Computed values

binary-encounter-Bethe (BEB) theory on G0W0 levels//ωB97X-D3(BJ) run on gaseous Ta(OMe)3, name: trimethoxotantalum (remark: not checked against measurements) finished: total ionization cross section at an incident electron energy of 8 eV = 1.41 Å², total ionization cross section at an incident electron energy of 10 eV = 2.38 Å², total ionization cross section at an incident electron energy of 12 eV = 3.45 Å², total ionization cross section at an incident electron energy of 15 eV = 5.58 Å², total ionization cross section at an incident electron energy of 20 eV = 9.69 Å², total ionization cross section at an incident electron energy of 30 eV = 15.5 Å²
binary-encounter-Bethe (BEB) theory on G0W0 levels//ωB97X-D3(BJ) run on gaseous GaEtCl, name: chloro(ethyl)gallium (remark: not checked against measurements) finished: total ionization cross section at an incident electron energy of 8 eV = 0.00206 Å², total ionization cross section at an incident electron energy of 10 eV = 0.249 Å², total ionization cross section at an incident electron energy of 12 eV = 0.755 Å², total ionization cross section at an incident electron energy of 15 eV = 2.36 Å², total ionization cross section at an incident electron energy of 20 eV = 5.42 Å², total ionization cross section at an incident electron energy of 30 eV = 9.40 Å²
binary-encounter-Bethe (BEB) theory on G0W0 levels//ωB97X-D3(BJ) run on gaseous SnMe3(NMe2), name: (dimethylamido)trimethyltin (remark: not checked against measurements) finished: total ionization cross section at an incident electron energy of 8 eV = 0.00698 Å², total ionization cross section at an incident electron energy of 10 eV = 0.396 Å², total ionization cross section at an incident electron energy of 12 eV = 1.36 Å², total ionization cross section at an incident electron energy of 15 eV = 3.60 Å², total ionization cross section at an incident electron energy of 20 eV = 9.02 Å², total ionization cross section at an incident electron energy of 30 eV = 16.5 Å²
binary-encounter-Bethe (BEB) theory on G0W0 levels//ωB97X-D3(BJ) run on gaseous Zr(OtBu)3, name: tris(tert-butoxo)zirconium (remark: not checked against measurements) finished: total ionization cross section at an incident electron energy of 8 eV = 0.565 Å², total ionization cross section at an incident electron energy of 10 eV = 1.07 Å², total ionization cross section at an incident electron energy of 12 eV = 2.47 Å², total ionization cross section at an incident electron energy of 15 eV = 6.84 Å², total ionization cross section at an incident electron energy of 20 eV = 17.1 Å², total ionization cross section at an incident electron energy of 30 eV = 31.6 Å²